Simulation summary

According to rVV10, MgBiSbF12 (space group P1) (remark: without LO-TO splitting) has an ω_max(Γ) of 637 cm⁻¹.

According to r2SCAN+D4, orthorhombic ordered Hg0.25Mg0.75Te (space group Amm2, No. 38) (+2% uniaxial strain parallel to [001]) (remark: without LO-TO splitting) has an ω_max(Γ) of 284 cm⁻¹.